DFT results

Within LAK on r²SCAN geometries, heavily germanium-doped BAs (F-43m, 1.1×10²¹ dopant atoms/cm³ on 3.12% of the arsenic sites) (periodic dopants in the neutral charge state, lattice vectors of the r2SCAN-relaxed undoped host, spin-orbit effects omitted) (remark: the same calculation in HSE06 missed its lab check) is found to have a m_opt (pristine host, rigid-band model, equal hole density) of 0.357 m_e and an unscreened plasmon energy of the undoped host at matched hole density in the rigid-band approximation (RBA) of 2.10 eV. Ru_i in ferroelectric LiTaO3 was studied in DD-RSH-CAM (remark: a lower state may be missing; this method missed its lab check on levels), where its PL FWHM (300 K, electron capture, initial charge +4) equals 0.68 eV. Within HSE06 ΔSCF on r²SCAN geometries, the Si_Sb–V_Sb pair in GaSb (charge 0, atom: Ga with 1 Si at 2.39 Å and 2 Sb at 2.64 Å, 2.4 Å from the defect) (remark: such values missed their lab check, which had only other elements; one k-point can split like atoms by about 0.3 eV) is found to have a Ga 2p core-level binding energy shift from the defect-free crystal of 0.31 eV. Within HSE, the Ge_Ga–Mn_Ga pair in GaN (total magnetic moment 4 μB for q = +1 and 5 μB for q = 0) (remark: such values missed their lab check) is found to have a PL FWHM (0 K, electron capture, initial charge +1) of 0.51 eV and a photoluminescence linewidth at 0 K for recombination of a valence-band hole with the defect in charge state 0 of 0.43 eV.